{"formula": "NbNiTe5", "sg": "Cmcm, orthorhombic", "case": "r2SCAN structure, axes a < b < c", "xc": "r²SCAN + spin-orbit coupling + Boltzmann transport with a constant mean free path", "remark": "not checked against measurements; without dispersion, so weakly bound layers or chains may lie too far apart", "transverse orbital magnetoresistance Δρ/ρ at Bλ = 100 T nm (averaged over three axes) [%]": 2.6, "transverse orbital magnetoresistance Δρ/ρ at Bλ = 1000 T nm (averaged over three axes) [%]": 88, "orbital Δρ∥/ρ0 averaged over three axes at Bℓ = 100 T·nm [%]": 0.77, "orbital Δρ∥/ρ0 averaged over three axes at Bℓ = 1000 T·nm [%]": 10}
{"formula": "Li2RhGa", "sg": "F-43m, cubic", "xc": "RPBE", "remark": "not checked against measurements", "AFS (sum of spin-up and spin-down) [Å⁻²]": 30.6, "average Fermi velocity [×10⁵ m/s]": 7.95, "Fermi-level DOS per atom [states/(eV atom)]": 0.342}
{"formula": "cyclo[C(C)CCHC(CC)CHCH]* → CCHC(CC)CHCHCC* on Ru(0001)", "xc": "rev-vdW-DF2", "remark": "not checked against measurements", "ΔEr (each adsorbed species calculated separately) [eV]": -0.10}
{"formula": "the reaction Ta((CH3)3CN)(NH3)* → Ta(NH3)* + (CH3)3CN* on N-terminated ε-TaN(10-11)", "xc": "harmonic transition-state theory on RPBE//rev-vdW-DF2", "remark": "the saddle has no imaginary mode on a rigid slab", "log10 of the forward rate constant in s⁻¹ at 200 °C": 1.0, "log10 of the forward rate constant in s⁻¹ at 300 °C": 3.0, "log10 of the forward rate constant in s⁻¹ at 400 °C": 4.4, "log₁₀(k_−1/s⁻¹), reverse step, per site with θ = 1 for each reacting adsorbate, T = 300 °C": 2.5}
{"formula": "F–Ba pair (neutral atoms, isolated)", "case": "lowest electronic state found, classical scattering by the repulsive part of the potential, by centre-of-mass energy", "xc": "scalar-relativistic r²SCAN", "remark": "not checked against measurements", "momentum transfer cross-section σmt at a collision energy of 100 eV [Å²]": 3.21, "momentum transfer cross-section σmt at a collision energy of 300 eV [Å²]": 2.02, "momentum transfer cross-section σmt at a collision energy of 1000 eV [Å²]": 1.00, "momentum transfer cross-section σmt at a collision energy of 3000 eV [Å²]": 0.465}
{"formula": "0°-aligned WS2 bilayer undergoing interlayer slip from AbA-BcB to AbA-CaC stacking", "case": "sites lettered from the bottom, anions in capitals", "xc": "optB86b-vdW", "remark": "not checked against measurements; sensitive to the choice of valence shells", "Eb [meV/Å²]": 24.77, "potential energy barrier for sliding one layer over the other [meV per unit cell]": 14.55, "area-normalized sliding barrier [meV/Å²]": 1.674, "ideal interlayer shear strength [MPa]": 463}
{"formula": "GeBr4 adsorbed on the clean Cu(111) surface", "case": "coverage 1.14 per nm², reacted: split into GeBr2 (on Cu) and 2 × Br (on Cu), 2 Br-Ge bonds opened", "xc": "r²SCAN+rVV10", "shortest interfacial Br-Cu bond, adsorbate Br to substrate Cu [Å]": 2.49, "shortest interfacial Ge-Cu bond, adsorbate Ge to substrate Cu [Å]": 2.37}
{"formula": "amorphous Al2O3 surface with an OH density of 7.2 nm⁻²", "case": "trimethylgallium adsorbed on a full inhibitor layer of aniline (bound by aniline + OH* → C6H6N* + H2O; 4.5 per nm²), 1.11 nm² cell", "xc": "rev-vdW-DF2//r²SCAN+rVV10", "remark": "not checked against measurements; one patch of a glass that a learned potential made; the slab has a lower form", "ΔE_ads for the molecularly adsorbed state (negative = stable) [eV]": -0.35}